At the r2SCAN level, Sr₃Co(CN)₃ in P6₃/m, No. 176 shows an effective mass of electrons of 0.94 m₀.
According to r2SCAN, Ag₂CuPt₂O₆ in C2/m, No. 12 has an effective mass of electrons of 1.60 m₀.
At the r2SCAN level, FrSmO₂ in R-3m, No. 166 shows an effective mass of electrons of 0.44 m₀.
According to r2SCAN+rVV10, Ca₂AcPaSb₄ in P2/m, No. 10 has an effective mass of electrons of 0.79 m₀.
According to r2SCAN+rVV10, Rb4AuOBr in I4mm has an effective mass of electrons of 0.73 m₀.
According to r2SCAN+rVV10, C₇H₃N₂NaO₆ in P3₁21, No. 152 has an effective mass of electrons of 8.90 m₀.
At the r2SCAN+U level, Na₂CrCl₂F₂ in P-1, No. 2 shows an effective mass of electrons of 2.50 m₀.
At the r2SCAN level, RbSnIO₆ in P6₃22, No. 182 shows an effective mass of electrons of 0.61 m₀.
At the r2SCAN level, CaLaGa3O7 in P21 shows an effective mass of electrons of 0.42 m₀.
At the r2SCAN+rVV10 level, RbKHfS3 in C2/c shows an effective mass of electrons of 1.40 m₀.
According to r2SCAN+U+rVV10, PbInCrCl6 in P312 has an effective mass of electrons of 3.30 m₀.
At the r2SCAN+rVV10 level, RbK₃Cl₄ in Pm-3m, No. 221 shows an effective mass of electrons of 0.45 m₀.
According to r2SCAN+U, EuNiF₅ in C2/c, No. 15 has an effective mass of electrons of 21.00 m₀.
At the r2SCAN level, CuF₂ in Pbca, No. 61 shows an effective mass of electrons of 8.10 m₀.
At the r2SCAN level, CaLuGaO₄ in Pnma, No. 62 shows an effective mass of electrons of 0.43 m₀.
At the r2SCAN level, AlNb₃(PO₄)₆ in R3, No. 146 shows an effective mass of electrons of 6.70 m₀.
At the r2SCAN+U level, LaCrTiO₆ in P-31c, No. 163 shows an effective mass of electrons of 3.50 m₀.
According to r2SCAN+U, Sc₂Ti₄O₉ in Cc, No. 9 has an effective mass of electrons of 6.20 m₀.
According to r2SCAN+rVV10, GeAs₂ in Pbam, No. 55 has an effective mass of electrons of 0.20 m₀.
At the r2SCAN level, SrAgScSe₃ in P2₁/m, No. 11 shows an effective mass of electrons of 0.59 m₀.
At the r2SCAN+rVV10 level, LiTlReCl₆ in P-31c, No. 163 shows an effective mass of electrons of 7.80 m₀.
According to r2SCAN+rVV10, CsAgCu₂Br₄ in I222, No. 23 has an effective mass of electrons of 0.48 m₀.
At the r2SCAN level, Sr₂GaGeN in P2₁/m, No. 11 shows an effective mass of electrons of 0.56 m₀.
At the r2SCAN level, Ba₅(BO₃)₃F in Pnma, No. 62 shows an effective mass of electrons of 0.62 m₀.
According to r2SCAN, lammerite (Cu₃(AsO₄)₂) has an effective mass of electrons of 16.00 m₀.
At the r2SCAN+rVV10 level, RbBa2LaTe4 in P2/m shows an effective mass of electrons of 0.48 m₀.
At the r2SCAN level, Na₃Pb₂NpS₆ in C2/m, No. 12 shows an effective mass of electrons of 5.10 m₀.
At the r2SCAN+rVV10 level, Fr₃KTe₂ in P-4m2, No. 115 shows an effective mass of electrons of 0.29 m₀.
At the r2SCAN+rVV10 level, TlCu(SO₄)(OH) in P2₁/m, No. 11 shows an effective mass of electrons of 34.00 m₀.
At the r2SCAN+rVV10 level, Ag₄SBr₂ in P2₁/m, No. 11 shows an effective mass of electrons of 0.43 m₀.
At the r2SCAN+U level, CrVO3 in P-1 shows an effective mass of electrons of 9.40 m₀.
At the r2SCAN+rVV10 level, C₁₆H₁₀O₆ in P2₁/c, No. 14 shows an effective mass of electrons of 4.70 m₀.